{"formula": "amorphous phase of InGaZnO₄ (270 K/ps quench)", "case": "O atom (bonded to 3 In and 1 Zn; 2.80 Å from the defect) at interstitial H (charge -1; as H on metal; nearest metals In at 1.8 Å, Zn at 2.0 Å, Zn at 2.5 Å, Ga at 3.2 Å and Zn at 3.2 Å)", "xc": "DFT (r2SCAN)", "remark": "not checked against measurements; a learned potential made the glass; usually not the lowest form at this charge; includes a lasting rearrangement of the glass; without the cell's charged background, about 0.2 eV higher per unit of positive charge; with the core hole its sign may differ", "initial-state O 1s binding-energy shift (relative to its element's mean in the defect-free film) [eV]": -0.30, "initial-state O 1s binding-energy shift (relative to the same atom without the defect) [eV]": -0.02}
{"formula": "amorphous oxide of In and Zn in the atomic ratio 1:2", "case": "O atom (neighbours Zn at 1.90 Å (which has 4 O), Zn at 2.01 Å (5 O), In at 2.10 Å (5 O)), defect-free quenched configuration #1", "xc": "DFT (r2SCAN)", "remark": "not checked against measurements; a learned potential made the glass", "initial-state O 1s binding-energy shift (relative to its element's mean in the defect-free film) [eV]": -0.40}
{"formula": "amorphous In-Ga-Zn oxide (In:Ga:Zn = 3:1:2)", "case": "O atom (bonded to 3 In and 1 Zn; 3.41 Å from the defect) at interstitial H (charge +1; as a hydroxyl; nearest metals In at 2.6 Å, In at 2.6 Å, In at 2.7 Å, In at 3.1 Å and In at 3.3 Å)", "xc": "DFT (r2SCAN)", "remark": "not checked against measurements; a learned potential made the glass; without the cell's charged background, about 0.2 eV higher per unit of positive charge; with the core hole its sign may differ", "initial-state O 1s binding-energy shift (relative to its element's mean in the defect-free film) [eV]": 0.06, "initial-state O 1s binding-energy shift (relative to the same atom without the defect) [eV]": -0.03}
{"formula": "amorphous In-Ga-Zn oxide (In:Ga:Zn = 1:3:2)", "case": "O atom (bonded to 2 Ga and 1 Zn; 3.61 Å from the defect) at an O vacancy (charge +2; the missing O was bonded to 1 In, 1 Ga and 1 Zn; nearest metals Zn at 1.7 Å, Ga at 2.0 Å, In at 2.3 Å, Ga at 2.6 Å and Ga at 2.8 Å)", "xc": "DFT (r2SCAN)", "remark": "not checked against measurements; a learned potential made the glass; without the cell's charged background, about 0.2 eV higher per unit of positive charge; with the core hole its sign may differ", "initial-state O 1s binding-energy shift (relative to its element's mean in the defect-free film) [eV]": 0.24, "initial-state O 1s binding-energy shift (relative to the same atom without the defect) [eV]": 0.15}